LuAgV4O12 in P-1 | r2SCAN+D3(BJ) | calculated band gap E_g 1.58 eV
SnSrZr2O6 in Amm2 | PBE (remark: doubtful) | hole effective mass m_h* harmonically averaged over directions 2.886 m₀